First-principles data

crystal; symmetry; method; remark; highest zone-center phonon frequency [cm⁻¹]
KScS2; P-3m1, #164; LDA; without LO-TO splitting; 350